DFT results

We ran r²SCAN+rVV10 on YCuS2 (space group R-3m) and found that its valence-band separation E_v1 − E_v2 is 0.00 eV.

When CsTl2ZnF5 (space group I4/mcm) is calculated with DFT-r2SCAN, the valence-band separation E_v1 − E_v2 is 0.00 eV.

We ran r²SCAN+rVV10 on C36H38N4O2 (space group C2) and found that its valence-band separation E_v1 − E_v2 is 0.09 eV.

When RbNaZn2Sb2 (space group P-3m1) is calculated with r²SCAN+rVV10, the valence-band separation E_v1 − E_v2 is 0.00 eV.

We ran DFT-r2SCAN on RbNa2BiF6 (space group R3) and found that its valence-band separation E_v1 − E_v2 is 1.23 eV.

When mercury(I) monofluorophosphate (space group Ibam) is calculated with DFT-r2SCAN, the valence-band separation E_v1 − E_v2 is 0.55 eV.

When Ca2AgBiS4 (space group Fmm2) is calculated with DFT-r2SCAN, the valence-band separation E_v1 − E_v2 is 0.05 eV.

When Ca2CdAsP (space group Cmc21) is calculated with r²SCAN+rVV10, the valence-band separation E_v1 − E_v2 is 0.07 eV.